Q: What does DD-PBE0 give for a $\mathrm{Sb_{Bi}}$ center in Ca$_2$BiAsO$_6$ (Cmc2$_1$, #36) (1 out of 4)?
A: The calculated widest gap near the Fermi level is 5.146 eV and the calculated gap between filled and empty levels is 5.146 eV.